{"compound": "NbTaLi2O6", "space_group": "P4/mmm, #123", "method": "LDA", "density [g/cm³]": 5.368, "mean distance to the nearest neighbour [Å]": 2.104, "lattice constant a [Å]": 3.901, "lattice constant c [Å]": 7.801, "mean distance from the Li site to its 12 nearest neighbours [Å]": 2.759}
{"compound": "In2GeHfO7", "space_group": "Cm, #8", "method": "PBEsol", "density [g/cm³]": 6.381, "mean distance to the nearest neighbour [Å]": 1.888, "lattice constant a [Å]": 6.680, "lattice constant b [Å]": 8.911, "lattice constant c [Å]": 5.281, "β of the conventional cell [°]": 101.0}
{"compound": "MgC2", "space_group": "I4/mmm", "method": "r2SCAN", "density [g/cm³]": 2.197, "mean distance to the nearest neighbour [Å]": 1.564, "lattice constant a [Å]": 3.603, "lattice constant c [Å]": 5.626, "mean distance from the Mg site to its 10 nearest neighbours [Å]": 2.536, "measured": "c = 5.03 Å (CaC2 type); MgC2 (tetragonal, P42/mnm): density = 2.1 g/cm³"}
{"compound": "Ga6Se7", "space_group": "P2_1/m, #11", "method": "PBEsol", "density [g/cm³]": 5.862, "mean distance to the nearest neighbour [Å]": 2.546, "lattice constant a [Å]": 8.789, "lattice constant b [Å]": 3.827, "lattice constant c [Å]": 16.60, "β of the conventional cell [°]": 99.79}
{"compound": "SnCdCl4", "space_group": "C2/m, #12", "method": "rev-vdW-DF2", "density [g/cm³]": 3.809, "mean distance to the nearest neighbour [Å]": 2.700, "lattice constant a [Å]": 11.63, "lattice constant b [Å]": 4.008, "lattice constant c [Å]": 7.136, "β of the conventional cell [°]": 102.3}
{"compound": "SnTi2Sr3O9", "space_group": "P4/mmm, #123", "method": "PBE", "density [g/cm³]": 5.370, "mean distance to the nearest neighbour [Å]": 2.140, "lattice constant a [Å]": 4.006, "lattice constant c [Å]": 11.97, "mean distance from the Ti site to its 6 nearest neighbours [Å]": 1.984}
{"compound": "LaTi2BiO6", "space_group": "R32", "method": "PBE", "density [g/cm³]": 7.210, "mean distance to the nearest neighbour [Å]": 2.103, "lattice constant a [Å]": 5.709, "lattice constant c [Å]": 13.21, "mean distance from the Ti site to its 6 nearest neighbours [Å]": 2.022}
{"compound": "Al3Y2BN6", "space_group": "Cm, #8", "method": "PBEsol", "density [g/cm³]": 4.202, "mean distance to the nearest neighbour [Å]": 1.839, "lattice constant a [Å]": 11.95, "lattice constant b [Å]": 3.251, "lattice constant c [Å]": 7.340, "β of the conventional cell [°]": 101.5}
{"compound": "IrRuSi4", "space_group": "R-3m, #166", "method": "PBEsol", "density [g/cm³]": 7.521, "mean distance to the nearest neighbour [Å]": 2.451, "lattice constant a [Å]": 3.825, "lattice constant c [Å]": 21.21, "mean distance from the Ir site to its 8 nearest neighbours [Å]": 2.465}
{"compound": "Ga2B2N3Sb", "space_group": "Pmm2", "method": "rev-vdW-DF2", "density [g/cm³]": 4.486, "mean distance to the nearest neighbour [Å]": 1.749, "lattice constant a [Å]": 3.137, "lattice constant b [Å]": 6.854, "lattice constant c [Å]": 5.593, "mean distance from the Sb site to its 3 nearest neighbours [Å]": 2.113}
{"compound": "ordered In0.5Ga0.5Sb", "space_group": "Cc, #9", "method": "PBEsol", "density [g/cm³]": 5.630, "mean distance to the nearest neighbour [Å]": 2.693, "lattice constant a [Å]": 8.925, "lattice constant b [Å]": 15.41, "lattice constant c [Å]": 8.580, "β of the conventional cell [°]": 121.1}
{"compound": "InSbTe3", "space_group": "Amm2", "method": "LDA", "density [g/cm³]": 6.512, "mean distance to the nearest neighbour [Å]": 2.837, "lattice constant a [Å]": 7.672, "lattice constant b [Å]": 11.35, "lattice constant c [Å]": 7.255, "mean distance from the In site to its 6 nearest neighbours [Å]": 3.079}
{"compound": "InCuO", "space_group": "Cmme", "method": "PBEsol", "density [g/cm³]": 6.319, "mean distance to the nearest neighbour [Å]": 1.992, "lattice constant a [Å]": 5.945, "lattice constant b [Å]": 8.502, "lattice constant c [Å]": 4.042, "mean distance from the In site to its 2 nearest neighbours [Å]": 2.337}
{"compound": "Ti2CaPbO6", "space_group": "I-42m, #121", "method": "PBEsol", "density [g/cm³]": 6.302, "mean distance to the nearest neighbour [Å]": 2.067, "lattice constant a [Å]": 5.429, "lattice constant c [Å]": 7.850, "mean distance from the Pb site to its 12 nearest neighbours [Å]": 2.747}
{"compound": "cubic HfSrO3", "method": "PBE", "density [g/cm³]": 7.358, "mean distance to the nearest neighbour [Å]": 2.241, "lattice constant a [Å]": 4.139, "shortest distance from Hf to another atom [Å]": 2.069, "measured": "a = 4.08 Å (perovskite, cubic perovskite cell); HfSrO3 (perovskite): density = 7.74 g/cm³ (from unit-cell volume)"}
{"compound": "ordered Ge0.75Sn0.25", "space_group": "P3m1, #156", "method": "LDA", "density [g/cm³]": 5.603, "mean distance to the nearest neighbour [Å]": 2.498, "lattice constant a [Å]": 4.123, "lattice constant c [Å]": 13.55, "mean distance from the Sn site to its 4 nearest neighbours [Å]": 2.578}
{"compound": "Ga3PAsSb", "space_group": "P3m1, #156", "method": "PBEsol", "density [g/cm³]": 5.105, "mean distance to the nearest neighbour [Å]": 2.434, "lattice constant a [Å]": 4.058, "lattice constant c [Å]": 9.966, "mean distance from the Ga site to its 4 nearest neighbours [Å]": 2.489}
{"compound": "Y2GaBP4", "space_group": "Pm, #6", "method": "PBEsol", "density [g/cm³]": 4.056, "mean distance to the nearest neighbour [Å]": 2.270, "lattice constant a [Å]": 5.547, "lattice constant b [Å]": 3.675, "lattice constant c [Å]": 7.677, "β of the conventional cell [°]": 91.22}
{"compound": "Pb2Sn2SSe3", "space_group": "Pm, #6", "method": "rev-vdW-DF2", "density [g/cm³]": 6.925, "mean distance to the nearest neighbour [Å]": 2.785, "lattice constant a [Å]": 4.397, "lattice constant b [Å]": 4.257, "lattice constant c [Å]": 11.80, "β of the conventional cell [°]": 90.11}
{"compound": "LiCu2Ni", "space_group": "P4/mmm, #123", "method": "LDA", "density [g/cm³]": 7.603, "mean distance to the nearest neighbour [Å]": 2.450, "lattice constant a [Å]": 3.507, "lattice constant c [Å]": 3.422, "mean distance from the Li site to its 12 nearest neighbours [Å]": 2.460}
{"compound": "NaLiB2H8", "space_group": "Amm2", "method": "PBEsol", "density [g/cm³]": 0.965, "mean distance to the nearest neighbour [Å]": 1.372, "lattice constant a [Å]": 6.144, "lattice constant b [Å]": 5.948, "lattice constant c [Å]": 5.617, "mean distance from the H site to its first shell of neighbours [Å]": 1.228}
{"compound": "Mg2Zn3O5", "space_group": "R3m", "method": "PBE", "density [g/cm³]": 4.378, "mean distance to the nearest neighbour [Å]": 1.996, "lattice constant a [Å]": 3.269, "lattice constant c [Å]": 39.93, "mean distance from the Mg site to its 4 nearest neighbours [Å]": 1.993}
{"compound": "BaSrBi4O12", "space_group": "P2/m", "method": "PBE", "density [g/cm³]": 6.611, "mean distance to the nearest neighbour [Å]": 2.204, "lattice constant a [Å]": 5.652, "lattice constant b [Å]": 9.824, "lattice constant c [Å]": 5.668, "β of the conventional cell [°]": 90.05}
{"compound": "Sn2NbS5Se", "space_group": "P3m1, #156", "method": "r2SCAN+D3(BJ)", "density [g/cm³]": 4.720, "mean distance to the nearest neighbour [Å]": 2.553, "lattice constant a [Å]": 3.598, "lattice constant c [Å]": 17.88, "mean distance from the Nb site to its 6 nearest neighbours [Å]": 2.520}
{"compound": "ZrNbPb2O6", "space_group": "P4/mmm, #123", "method": "r2SCAN", "density [g/cm³]": 8.295, "mean distance to the nearest neighbour [Å]": 2.203, "lattice constant a [Å]": 5.815, "lattice constant c [Å]": 4.112, "mean distance from the Nb site to its 6 nearest neighbours [Å]": 2.024}
{"compound": "AgAsO2", "space_group": "P4mm, #99", "method": "PBE+D3(BJ)", "density [g/cm³]": 6.818, "mean distance to the nearest neighbour [Å]": 2.082, "lattice constant a [Å]": 3.628, "lattice constant c [Å]": 3.974, "mean distance from the As site to its 4 nearest neighbours [Å]": 1.977}
{"compound": "NiRuGe2", "space_group": "Pmc2_1, #26", "method": "LDA", "density [g/cm³]": 9.397, "mean distance to the nearest neighbour [Å]": 2.362, "lattice constant a [Å]": 3.113, "lattice constant b [Å]": 6.099, "lattice constant c [Å]": 5.677, "mean distance from the Ru site to its 10 nearest neighbours [Å]": 2.635}
{"compound": "Pt", "method": "r2SCAN", "density [g/cm³]": 21.12, "mean distance to the nearest neighbour [Å]": 2.789, "lattice constant a [Å]": 3.944, "shortest distance from Pt to another atom [Å]": 2.789, "measured": "density = 21450 kg/m³ (cubic, 293 K), a = 3.923 Å (face-centered cubic)"}
{"compound": "GaS", "space_group": "Fm-3m, #225", "method": "PBE+D3(BJ)", "density [g/cm³]": 4.808, "mean distance to the nearest neighbour [Å]": 2.600, "lattice constant a [Å]": 5.200, "shortest distance from Ga to another atom [Å]": 2.600, "measured": "GaS (hexagonal (lamellar), P63/mmc): density = 3.86 g/cm³"}
{"compound": "YSc2N3", "space_group": "P-3m1, #164", "method": "PBE", "density [g/cm³]": 4.857, "mean distance to the nearest neighbour [Å]": 2.318, "lattice constant a [Å]": 3.290, "lattice constant c [Å]": 16.11, "mean distance from the Y site to its 6 nearest neighbours [Å]": 2.389}
{"compound": "Al2FeLaO6", "space_group": "R32, #155", "method": "PBE", "remark": "not the ground state", "density [g/cm³]": 5.485, "mean distance to the nearest neighbour [Å]": 1.965, "lattice constant a [Å]": 5.239, "lattice constant c [Å]": 13.17, "mean distance from the Fe site to its 3 nearest neighbours [Å]": 2.004}
{"compound": "Ni3Ag2Cu3Al4", "space_group": "P3m1", "method": "PBEsol", "density [g/cm³]": 7.392, "mean distance to the nearest neighbour [Å]": 2.449, "lattice constant a [Å]": 4.120, "lattice constant c [Å]": 10.55, "mean distance from the Al site to its first shell of neighbours [Å]": 2.719}